DFT results

CdIn3Sb3Te in R3m, No. 160, element: Te by r²SCAN+rVV10, harmonic -> RMS displacement of Te along one axis at 298 K (r2SCAN+rVV10) 0.1237 Å
CuGa3As2Te2 in P-4m2 by r²SCAN+rVV10, harmonic -> RMS displacement of Te along one axis at 298 K (r2SCAN+rVV10) 0.0955 Å
Mg3CdTe4 in P-4m2, No. 115 by r²SCAN+rVV10, harmonic -> RMS displacement of Te along one axis at 298 K (r2SCAN+rVV10) 0.1296 Å